Computed values

compound	space group	system	theory	surface energy [J/m2]
CoPt2(101) surface	No. 139	terminated by half a plane of Co, with Pt beneath	r2SCAN meta-GGA	2.1
Zr2ZnN(010) surface	No. 63	Zn-terminated, with Zr beneath	r2SCAN meta-GGA	1.7
Ni3Sn-type MoRh3(10-11) surface	-	MoRh-terminated, with 2 Rh beneath	r2SCAN meta-GGA	2.9
Cu2GeSe3	Cc	(010) surface, ending in CuGeSe2 over Cu2Se2	r2SCAN meta-GGA	0.4
Y2Ti3Si4	P21/c	(100) surface, ending in Si over Y	r2SCAN meta-GGA	1.5
KNaFeSi4O10(010) surface	No. 2	terminated by O (out of 3 O), with Si, 2 O (out of 3 O) and KO2 beneath	r2SCAN+U	0.6
Mg2ZrO4(100) surface	No. 12	O-terminated, with Mg beneath	r2SCAN meta-GGA	0.8
FeSc2S4	Fd-3m	(111) surface, ending in half a plane of Sc over Fe	r2SCAN meta-GGA	0.7
cubic Mg3N2(201) surface	-	terminated by half a plane of Mg, with Mg (out of Mg2N), N, MgN (out of Mg2N), half a plane of Mg and Mg beneath	r2SCAN meta-GGA	1.9
orthorhombic YNiO3(121) surface	-	terminated by 4 O, with O beneath	r2SCAN meta-GGA	1.4
Zr5GeSb3(10-11) surface	No. 193	terminated by half a plane of Zr2Ge, with Sb beneath	r2SCAN meta-GGA	1.4
NASICON-type Ti2(PO4)3(11-20) surface	-	terminated by 4 O, with P and 2 P beneath	r2SCAN meta-GGA	0.6